Computed values

formula & case & theory & remark & smallest-magnitude principal value of the ⁴⁷Ti hyperfine tensor [MHz] & intermediate-magnitude principal value of the ⁴⁷Ti hyperfine tensor [MHz] & ⁴⁷Ti hyperfine matrix eigenvalue with the largest absolute value [MHz] & core-polarization (CP) term of the ⁴⁷Ti contact hyperfine interaction [MHz] \\
\hline
zircon-type HfSiO₄ & (Ti(Hf) + P(Si)) complex, charge -2, spin 1/2, about C1 symmetry, nucleus: Ti with 7 O at 2.05 to 2.55 Å, part of the defect and with the most spin & HSE06 hybrid DFT & transition-metal guests' couplings missed their lab check; much of the isotropic part may be the PAW potential's error; the orbital term is left out, and may be large & 23.9 & 36.2 & 85.2 & 64.1 \\
rutile (TiO₂) & Co(Ti), charge +2, spin 3/2, about Cs symmetry, nucleus: Ti with 6 O at 1.82 to 2.17 Å, 2.17 Å from the atom with the most spin & HSE06 hybrid DFT & hardly checked against measurements for such a metal; a lower, rearranged state exists & 1.80 & 1.98 & 2.02 & -0.47 \\